Computed values

[r2SCAN meta-GGA] Pt2CuIn in Cmmm: formation energy from the elements = -0.36 eV atom⁻¹
[r2SCAN meta-GGA] trigonal Lu2 N1 in P-3m1: formation energy from the elements = -1.25 eV atom⁻¹
[r2SCAN meta-GGA] K3LuTa2O8 in P-3m1: formation energy from the elements = -2.90 eV atom⁻¹
[GGA-PBEsol] SrSc2S4 in I422: formation energy from the elements = -1.79 eV atom⁻¹
[PET-OMat-S (machine-learned potential)] tetragonal Cu1 Nb1 Ru2 in P4/mmm: formation energy from the elements = -0.06 eV atom⁻¹
[DFT-LDA] cubic Ca3SiO5 (tricalcium silicate) in P-43m: formation energy from the elements = -3.49 eV atom⁻¹; vs measured: Ca3SiO5 (phase not stated): formation enthalpy -2929.2 kJ/mol (single crystal, 298 K)
[r2SCAN meta-GGA] orthorhombic As3 B1 In3 Sb1 in Pmm2: formation energy from the elements = -0.05 eV atom⁻¹
[GGA-PBEsol] rhombohedral Lu6 S12 Se1 in R-3: formation energy from the elements = -1.53 eV atom⁻¹
[HSE06 hybrid DFT] tetragonal Pd1 Pt1 in I4_1/amd (remark: doubtful: it includes the strain energy of another functional's geometry): formation energy from the elements = -0.02 eV atom⁻¹
[r2SCAN meta-GGA] cubic Co4 Sc1 Zr1 in F-43m: formation energy from the elements = -0.17 eV atom⁻¹
[GAM] hexagonal C1 Si2 Ti6 in P-62m: formation energy from the elements = -0.69 eV atom⁻¹
[r2SCAN meta-GGA] orthorhombic Ga3 P1 Sb2 in Pmm2: formation energy from the elements = -0.27 eV atom⁻¹
[GGA-PBEsol] Ta3MoSiP3 in Amm2: formation energy from the elements = -0.79 eV atom⁻¹
[mBEEF] cubic Ir1 Mo1 Ta2 in Fm-3m: formation energy from the elements = -0.42 eV atom⁻¹
[PET-OMat-S+D3(BJ) (machine-learned potential)] KNa2Au3BiSb in R3m: formation energy from the elements = -0.34 eV atom⁻¹
[GGA-PBEsol] α-PbO2-type stannic oxide: formation energy from the elements = -1.73 eV atom⁻¹; vs measured: SnO2 (P42/mnm): formation enthalpy -1.995 eV/atom (298 K)
[HSE06 hybrid DFT] rhombohedral B2 N1 P1 in R3m: formation energy from the elements = -0.31 eV atom⁻¹
[DFT-LDA] orthorhombic Ag4 Cu1 Ru1 Sc4 in Cmmm (remark: doubtful: it includes the strain energy of another functional's geometry): formation energy from the elements = -0.36 eV atom⁻¹
[RPA@r²SCAN] trigonal C2 Sn1 Zr1 in P3m1: formation energy from the elements = 0.20 eV atom⁻¹
[vdW-DF-C09] trigonal As1 Au1 La1 in P3m1: formation energy from the elements = -0.95 eV atom⁻¹
[GGA-PBEsol] MgPt2Ga in P4/mmm: formation energy from the elements = -0.76 eV atom⁻¹
[MS-B86bl] monoclinic C1 Ge4 Si3 in Pm (remark: doubtful: it includes the strain energy of another functional's geometry): formation energy from the elements = 0.30 eV atom⁻¹
[GGA-PBEsol] NaCaLuH6 in P-6: formation energy from the elements = -0.56 eV atom⁻¹
[GGA-PBEsol] cubic Al1 Au2 Y1 in Fm-3m: formation energy from the elements = -0.74 eV atom⁻¹